Simulation summary

| formula | space group | system | functional | remark | result |
|---|---|---|---|---|---|
| LaIr2Ga2 | P4/nmm | - | PET-OMat-S (machine-learned potential) | - | bulk modulus B 130 GPa |
| Dy2CuGa | P4/mmm | - | DFT-HSE06 | not the ground state | calculated energy gap 0.00 eV |
| Ba2La2O5 | P2_1/c | - | DFT-r2SCAN | - | E_f -3.34 eV per atom |
| BaCuNiF6 | C2 | - | DFT-r2SCAN | - | E_f -2.76 eV per atom |
| LiLuNiSi | F-43m | - | LAK | - | CBM effective mass 0.59 mₑ |
| La2FeCoO6 | R-3 | -2.25% uniaxial strain along [0001] | B3PW91 | - | total magnetic moment per atom 0.50 μB per atom |
| Hf2ReS5Te | Cm | - | RPA@r2SCAN | - | E_f -1.15 eV per atom |
| In2Al4As5Sb | P3m1 | - | DFT-PBEsol | - | E_f -0.27 eV per atom |